Simulation summary

- InGa₄Al₃Sb₈ in R3m: r2SCANh+SOC calculated band-gap energy 0.60 eV
- TiNi2Si in P63/mmc: r2SCAN-L density of states within about 0.2 eV of the Fermi energy 0.707 states/eV per atom
- TiZr2Ag in Cmmm: DFT-PBEsol calculated band-gap energy 0.00 eV
- Sr₂BaPbTe₄ in P2/m: HISS+SOC calculated minimum direct band gap 2.298 eV
- B20 NiSi, +1.2% [111] uniaxial strain: PET-OMat-S (machine-learned potential) lowest zone-centre optic mode frequency (negative when imaginary) 114.9 cm^-1
- K₂PbF₂Cl₂ in I4/mmm: DFT-PBEsol hole effective mass (harmonic mean over directions) 0.555 m0, shear modulus (VRH average) 11.12 GPa, Young's modulus (Voigt–Reuss–Hill average) 29.18 GPa, elastic modulus C11 70.24 GPa, elastic modulus C12 13.48 GPa
- YSc₄InN₆ in P3m1: DFT-r2SCAN E_f -1.74 eV atom⁻¹
- RhPt₂Zn₃ in P4/mmm: DFT-r2SCAN basal-plane resistivity due to electron-phonon scattering at 300 K 4.429 μΩ-cm, phonon resistivity ρph parallel to c at T = 300 K 5.124 μΩ-cm, EPC constant λ 0.121, electron mean free path (EMFP) at 300 K 41.42 nm
- V₄Mo₃ in R3̄m: MACE-MPA-0 (machine-learned potential) elastic modulus C44 101.2 GPa, VRH Poisson's ratio 0.382, speed of sound (longitudinal, polycrystalline) 6.523 km s⁻¹, aggregate shear-wave velocity VS 2.851 km s⁻¹, ΘD (elastic) 393.5 K
- Hf₃SiO₈ in Immm: DFT (LDA) E_f -3.65 eV atom⁻¹
- TaNb in Fd3̄m: DFT-r2SCAN lowest zone-centre optic mode frequency (negative when imaginary) 139.6 cm^-1
- Be₄SeO₃ in P4̄3m: r2SCAN+D4 static dielectric constant κ 11.9
- Pb₅SSe₄ in I4/mmm: MACE-MPA-0 (machine-learned potential) E_f -0.57 eV atom⁻¹
- Li₄SrSb₂ in R3̄m, applied [11̄00]–[0001] shear of +1.5%: PET-OMat-S (machine-learned potential) E(ε) − E(0) 0.312 meV atom⁻¹, σ_shear 0.294 GPa
- TiIn₆ in Fm3̄m: DFT-PBEsol calculated band-gap energy 0.00 eV
- CsLiMnTe₂ in I4̄m2, (001) in-plane biaxial strain of +1.6%, no out-of-plane cell relaxation: DFT-r2SCAN (remark: not the ground state) maximum local spin moment 4.572 Bohr magnetons, E(ε) − E(0) 2.698 meV atom⁻¹, avg. in-plane stress (+ = tension) 0.787 GPa
- Bi₂OSe₂ in Cmc2₁: SevenNet-l3i5 (machine-learned potential) K0 24 GPa
- Hg₂Mg₂Se₃Te in P4̄m2: WC V/N 29.2 Å³ per atom
- WMo2 in Cmmm: DFT-r2SCAN ρ(300 K) 6.4 μΩ-cm
- RuNiCuAl2 in I4mm, +1.2% uniaxial strain along [110]: DFT-r2SCAN average transverse strain -0.307 %
- NbAu₃ in P4/nmm: DFT-r2SCAN lowest zone-centre optic mode frequency (negative when imaginary) -52.66 cm^-1
- Ni2CuGa in I-4m2: DFT-r2SCAN density of states within about 0.2 eV of the Fermi energy 0.523 states/eV per atom, Fermi-surface average of vF 4.951 10⁵ m/s, direction-averaged Drude plasma frequency 5.693 eV, intraband plasma frequency ωp (E ∥ ab) 5.053 eV, unscreened plasma frequency along c 6.795 eV, ρ × λ (directional average) 8.494 10⁻¹⁶ Ω m²
- Y₂CoRu₃P₄ in C222, (001)-plane biaxial strain: +2%: PET-OMat-S (machine-learned potential) E(ε) − E(0) 10.61 meV atom⁻¹, avg. in-plane stress (+ = tension) 5.161 GPa
- Ba2Ga2AlSi in P-4m2: DFT-r2SCAN mass per unit volume 4.656 g/cm³, mean nearest-neighbour distance 2.930 Å, average nearest-neighbor distance around Al (CN = 4) 2.708 Å, average nearest-neighbor distance around Si (CN = 4) 2.708 Å
- Na₃AuO in Pm3̄m: DFT-r2SCAN conduction-band effective mass 0.27 m0
- HfSeH₂ in R3m, (0001)-plane biaxial strain: -2.25%: DFT-r2SCAN E(ε) − E(0) 12.02 meV atom⁻¹, avg. in-plane stress (+ = tension) -7.462 GPa
- MgPtCuSn in F4̄3m: PBEsol+SOC V/N 16.2 Å³ per atom
- RbK₂ReO₄ in I4̄: DFT (LDA) (remark: doubtful: it includes the strain energy of another functional's geometry) E_f -1.89 eV atom⁻¹
- MgZn₇S₆Se₂ in P3m1: PET-OMAD-S (machine-learned potential) shear modulus (VRH average) 28.99 GPa, Young's modulus (Voigt–Reuss–Hill average) 76.37 GPa, elastic modulus C11 112.0 GPa, elastic modulus C12 53.86 GPa, elastic modulus C13 41.70 GPa, elastic modulus C33 129.0 GPa
- Na2CuSbS4 in I-42m: DFT-HSE06 calculated band-gap energy 1.95 eV
- TaZrC in P31m: DFT-r2SCAN ρ(300 K) 120.7 μΩ-cm
- Ga₂PN in P4/mmm: DFT-r2SCAN V/N 13.3 Å³ per atom